Calculated properties

IrTi2Ge2 (P4/mbm) / SCAN (remark: doubtful: it includes the strain energy of another functional's geometry) / formation energy -0.8 eV/atom
VPt8 (I4/mmm) / rSCAN (remark: doubtful: it includes the strain energy of another functional's geometry) / formation energy -0.3 eV/atom
In4BAs3Sb2 (Cm) / PET-MAD-S 1.6 (machine-learned potential) / formation energy -0.1 eV/atom
C16H4F6P2Te2 (P-1) / HSE06+D3(BJ) / formation energy -0.2 eV/atom
CdLi2SiS4 (I-42m) / PET-MAD-S 1.6 (machine-learned potential) / formation energy -1.2 eV/atom
Cd2SnMgO4 (Imm2) / HSE (remark: doubtful: it includes the strain energy of another functional's geometry) / formation energy -1.3 eV/atom
Co3GeO4 (I-42m) / TM (remark: doubtful: it includes the strain energy of another functional's geometry) / formation energy -0.9 eV/atom
C4O2S4 (P21/c) / MACE-MPA-0+D3(BJ) (machine-learned potential) / formation energy -0.3 eV/atom
Al3TaTi2 (Cmmm) / mBEEF / formation energy -0.4 eV/atom
Be2Hg2MgTe5 (Imm2) / SCAN (remark: doubtful: it includes the strain energy of another functional's geometry) / formation energy -0.4 eV/atom
NdAs2O4Cl (P4/mmm) / MACE-MPA-0 (machine-learned potential) / formation energy -1.8 eV/atom
Sc2HfN3 (P-3m1) / PET-OMAD-S (machine-learned potential) / formation energy -2.1 eV/atom
CaCu4P2 (R-3m) / HSE (remark: doubtful: it includes the strain energy of another functional's geometry) / formation energy -0.5 eV/atom
In3GaPSb3 (Pm) / HSE (remark: doubtful: it includes the strain energy of another functional's geometry) / formation energy -0.2 eV/atom
InFe2Ti2 (P4/mbm) / GGA-PBEsol / formation energy -0.2 eV/atom
AlLiMg2Te4 (I-42m) / SevenNet-0 (machine-learned potential) / formation energy -0.8 eV/atom
CuSiPS (R3m) / GGA-PBEsol / formation energy -0.4 eV/atom
BiGaCd2O6 (R3) / PBEsol+D3(BJ) / formation energy -1.3 eV/atom
NbSn2S6 (P-31m) / HSE (remark: doubtful: it includes the strain energy of another functional's geometry) / formation energy -0.6 eV/atom
GaAu (P21/m) / GGA-PBEsol / formation energy -0.2 eV/atom
Sb2GaPAs2 (Imm2) / DFT-LDA (remark: doubtful: it includes the strain energy of another functional's geometry) / formation energy 0.0 eV/atom
TaMoCo8Al2 (P3m1) / r²SCAN (remark: doubtful) / formation energy -0.1 eV/atom
C15 Fe2La (Fd-3m) / r²SCAN / formation energy 0.2 eV/atom
TaNbC2 (P2/m), P2/m order / DFT-LDA (remark: doubtful: it includes the strain energy of another functional's geometry) / formation energy -0.7 eV/atom